Computed values

| Compound | Method | Remark | Result |
|---|---|---|---|
| holmium/gallium arsenide (001) Schottky contact | r2SCAN | - | interfacial energy -3.41 J/m² |
| film of zinc-blende aluminum antimonide (110) on chalcopyrite copper indium telluride (110), coincidence cell 2 | r²SCAN+rVV10 with HSE06 band edges | this method missed its lab check | Ev(film) - Ev(substrate) -0.05 eV; Ec(film) - Ec(substrate) 0.67 eV |
| trigonal CaCd2Sb2 (0001)/rhombohedral iron borate (0001) junction | r²SCAN+rVV10 | - | work per unit area to separate the interface into two free surfaces 0.84 J/m²; closest atomic contact across the interface 2.30 Å; interface dipole -2.02 eV |
| film of cubic lanthanum hafnate (110) on silicon carbide (110) (F-43m) | r²SCAN+rVV10 with HSE06 band edges | - | Ev(film) - Ev(substrate) -1.37 eV; Ec(film) - Ec(substrate) 2.31 eV |
| Lu3Si5 on Ga2AsP(001) | r2SCAN | - | interfacial energy -0.18 J/m² |
| film of orthorhombic silver thiophosphate (010) on monoclinic PbTi3O7 (001) | r²SCAN+rVV10 with HSE06 band edges | - | Ev(film) - Ev(substrate) 0.78 eV; Ec(film) - Ec(substrate) -0.21 eV |
| R-3m Tl2O(0001) on Fm-3m Rb2S(111) | r²SCAN+rVV10 | - | work per unit area to separate the interface into two free surfaces 0.20 J/m²; closest atomic contact across the interface 3.58 Å; interface dipole 1.17 eV |
| R-3m Y2C(0001) on Fm-3m GeTe(111) | r²SCAN+rVV10 with HSE06 band edges | this method failed a lab check: a barrier's change between two metals on one substrate | Ec − EF at the interface 0.25 eV; EF − Ev at the interface 0.04 eV |
| rhombohedral gallium oxide (0001) covered by fcc cobalt (111) | r²SCAN+rVV10 with HSE06 band edges | this method failed a lab check: a barrier's change between two metals on one substrate | Ec − EF at the interface 1.74 eV; EF − Ev at the interface 2.90 eV |
| NbAu2/diamond (001) Schottky contact | r²SCAN with HSE06 band edges | this method failed its lab check | Ec − EF at the interface 4.08 eV; EF − Ev at the interface 1.22 eV |
| KNb0.75Ta0.25O3/lanthanum scandate heterojunction on a (001) YScO3 substrate | a dielectric-dependent hybrid with spin–orbit coupling | - | Ev(first layer) - Ev(second layer) -0.061 eV; theoretical Eg(first layer) 3.081 eV; theoretical Eg(second layer) 6.212 eV |
| ruthenium (0001)/rhombohedral trifluoride-type aluminum fluoride (11−20) interface | r²SCAN+rVV10 | - | equilibrium interface separation deq 2.16 Å |
| tetragonal Nb3B2 (100)/cubic cobalt disilicide (111) junction | r²SCAN+rVV10 | - | work per unit area to separate the interface into two free surfaces 4.42 J/m²; closest atomic contact across the interface 2.01 Å; Φ(film) − Φ(substrate) -1.75 eV |
| gallium selenide (0001) (P6_3/mmc)/wurtz-stannite Cu2CdSiS4 (010) junction | r²SCAN+rVV10 | - | work per unit area to separate the interface into two free surfaces 0.27 J/m²; closest atomic contact across the interface 3.41 Å; interface dipole -0.14 eV |
| film of tetragonal copper aluminum diselenide (101) on tetragonal silver gallium sulfide (101), coincidence cell 3 | HSE06 | this method missed its lab check | Ev(film) - Ev(substrate) 0.45 eV; Ec(film) - Ec(substrate) 0.48 eV |
| B2 HoRh (110)/spinel magnesium orthogermanate (110) junction | r²SCAN+rVV10 | - | closest atomic contact across the interface 2.20 Å; interface dipole -0.66 eV |